We ran HSE06 on NaSrSb (space group P63/mmc, No. 194) (+1% uniaxial deformation along [1-100]) and found that its computed smallest direct gap is 0.262 eV, its energy relative to the unstrained cell is 0.080 meV/atom and its uniaxial stress, positive in tension is 0.116 GPa.
We ran PET-OMat-S (machine-learned potential) on Fe2IrAl3 (space group P4/mmm) and found that its shear modulus (Hill average) is 103.9 GPa, its Young's modulus (Hill average) is 262.5 GPa, its elastic constant C11 is 288.9 GPa, its elastic constant C12 is 125.5 GPa, its elastic constant C13 is 139.9 GPa and its elastic constant C33 is 276.2 GPa.
When C12H8O4S4 (space group C2221, No. 20) ((001)-plane biaxial strain: +2.4%) is calculated with r2SCAN+D3(BJ) (remark: doubtful), the hole mass (harmonic mean over directions) is 8.580 m_e.
When C7H5As (space group Pc, No. 7) is calculated with rVV10, the bulk modulus is 9 GPa.
We ran PBEsol on LuPd2Sb (space group Fm-3m) and found that its density of states within about 0.2 eV of the Fermi level is 0.280 states/eV per atom and its mean Fermi velocity is 5.649 10⁵ m/s.
We ran GLLB-SC on Ta2O5 (space group Pbam) (remark: doubtful) and found that its hole mass (harmonic mean over directions) is 5.397 m_e.
When Ti4RuZn (space group P4/mmm, No. 123) is calculated with PBEsol, the density of states within about 0.2 eV of the Fermi level is 0.708 states/eV per atom.
When Sr2PdH4 (space group I4/mmm, No. 139) is calculated with evGW0@r2SCAN, the computed band gap is 1.26 eV.
We ran PBEsol on 2H-ScCuO2 (sheared by +3% between the [11-20] and [1-100] axes) and found that its computed band gap is 2.19 eV. When unstrained ScCuO2 (phase not stated) is measured, the optical gap is 3.3 eV.
When CaSnSb2O8 (space group C2/m, No. 12) is calculated with PBEsol (remark: doubtful: it relaxed to a cell whose proportions differ from the given one's by over 8%), the lowest optical phonon at the zone centre (negative if imaginary) is 77.07 cm⁻¹, the mean electronic relative permittivity is 4.517 and the long-wavelength refractive index (mean over directions) is 2.125.
When Na6Si2O7 (space group C2/m) is calculated with HSE06, the computed smallest direct gap is 4.158 eV.
We ran PBEsol on TaPtSe4 (space group P2/m, No. 10) (remark: doubtful: it includes the strain energy of another functional's geometry) and found that its energy of formation is -0.47 eV per atom.
We ran LDA on MnFe (space group Pm-3m, No. 221) and found that its density of states within about 0.2 eV of the Fermi level is 1.276 states/eV per atom, its mean Fermi velocity is 2.893 10⁵ m/s, its spin polarisation near the Fermi level is 52.64 % and its largest spin moment on one atom is 1.565 μB.
When ordered Al0.5Ga0.5 (space group R-3m, No. 166) ((0001)-plane biaxial strain: -1.5%) is calculated with r2SCAN, the lattice constant a is 2.886 Å and the longest distance from Ga to its first shell of neighbours is 2.886 Å.
We ran LAK on Mg12Zn2In3Ga (space group P-6, No. 174) and found that its density of states within about 0.4 eV of the Fermi level is 0.356 states/eV per atom.
When VS3 (space group Cmcm, No. 63) (P = 1 GPa) is calculated with r2SCAN+D3(BJ), the lattice constant a is 3.095 Å, the lattice constant b is 11.56 Å, the lattice constant c is 7.202 Å, the density is 3.793 g/cm³, the mean distance to the nearest neighbour is 2.351 Å and the mean distance from the S site to its first shell of neighbours is 2.408 Å.